DFT results

| Crystal | Space group | Case | Theory | Remark | Maximum stable charge state, q_max [e] | Minimum stable charge q_min [e] |
|---|---|---|---|---|---|---|
| InAl3P4 | P-43m | interstitial Ar, an ordered alloy | r2SCAN with HSE06 band edges | the carriers may be the host's own; a lower state may be missing | 2 | 0.00 |